Task: estimate the hybrid DFT (HSE06) result for the B_C–Cᵢ complex in diamond (C) (charge 0, spin 1/2, about Cs symmetry, nucleus: C with 4 C at 1.49 to 1.56 Å, 2.13 Å from the atom with the most spin, mean of 2 alike).
Answer: ¹³C isotropic hyperfine parameter a_iso 47.5 MHz, dipolar part of the ¹³C hyperfine interaction, (A∥ − A_iso)/2 4.27 MHz, local spin population from Voronoi analysis 0.036 electrons, integrated s spin density inside the atomic PAW sphere 0.006 electrons and p-orbital spin population in the atom's PAW sphere 0.018 electrons

Task: estimate the hybrid DFT (HSE06) result for the As_Si–Sc_Si complex in 4H-SiC (4H polytype, charge +1, spin 1/2, on the hexagonal site of Si and the quasi-cubic site of Si, about Cs symmetry, nucleus: C with 4 Si at 1.90 to 1.94 Å and 1 Sc at 2.89 Å, 3.18 Å from the atom with the most spin).
Answer: ¹³C isotropic hyperfine parameter a_iso 4.51 MHz, dipolar part of the ¹³C hyperfine interaction, (A∥ − A_iso)/2 3.18 MHz, local spin population from Voronoi analysis 0.027 electrons, integrated s spin density inside the atomic PAW sphere 0.001 electrons and p-orbital spin population in the atom's PAW sphere 0.016 electrons